KClO3 (P213) / PBE / density 2.04 g/cm³ / energy above competing phases 75 meV/atom / cohesive energy 3.06 eV/atom [measured: KClO3 (P21/m): density = 2.3 g/cm³ (298 K)]